Simulation summary

At the r2SCAN level, Al3Pt2Ru (P-3m1) shows a magnetic moment per atom of 0.00 μ_B/atom.